{"formula": "1T-ZrS₂", "sg": "P3̄m1", "case": "temperature: 600, bands: hse06, carriers: holes, doping: 19", "xc": "phonons at Γ and the response to a field (r2SCAN+rVV10)", "static relative permittivity supplied to AMSET": 30.0, "effective polar-optical-phonon (POP) energy [meV]": 43}